At the PBEsol level, BaMg2P2O8 (P-3) shows a bulk modulus of 72 GPa.
At the PBEsol level, Ni3Cu3S8 (R-3m) shows a density of states within about 0.4 eV of the Fermi level of 0.646 states/eV per atom.
At the r²SCAN+D3(BJ)-ATM level, Ag substituting for Zn in Rb4CdZnSn2 (C2/m) (1 in 4) (remark: doubtful: the moment doesn't fit the electron count, so bands are partly filled on this k-mesh) shows a net spin moment of the cell of 0.781 μB and a largest spin moment on one atom of 0.128 μB.
At the r2SCAN level, Na substituting for Zr in ZrTe (P-6m2) (6.25% Na) shows a density of states within about 0.4 eV of the Fermi level of 0.414 states/eV per atom.